Computed values

H at the Σ7 (321)[-111] symmetric tilt grain boundary in bcc Mo, interstitial, 5.38 solute atoms per nm² by DFT (r2SCAN) => shortest H-Mo distance 1.94 Å, Bader charge of the H solute -0.48 e, expansion normal to the boundary, relative to the clean one 0.09 Å